DFT results

the monoclinic Cu2CdGeTe2S2(100) surface (#5) was studied in r²SCAN (remark: may be polar), where its surface energy σ equals 0.8 J m⁻².
the orthorhombic BPH4(100) surface (#59) was studied in r²SCAN+rVV10, where its surface energy σ equals 0.1 J m⁻².
Within r²SCAN, the cubic LiRu2Si(331) surface (#225) is found to have a surface energy σ of 2.0 J m⁻².
Within r²SCAN, the monoclinic CsZr2Ti3NbO13(100) surface (#11) is found to have a surface energy σ of 0.2 J m⁻².
the rhombohedral ZnWN2(10-17) surface (#160) was studied in r²SCAN, where its surface energy σ equals 2.1 J m⁻².
Within r²SCAN, the tetragonal ZrNb2C3(001) surface (#139) is found to have a surface energy σ of 1.6 J m⁻².
the orthorhombic TiRu7O16(010) surface (#71) was studied in r²SCAN, where its surface energy σ equals 1.2 J m⁻².
Within r²SCAN, the Aurivillius-phase CaBi4Ti4O15(010) surface (#36) (remark: perhaps lowered by a distortion) is found to have a surface energy σ of 1.0 J m⁻².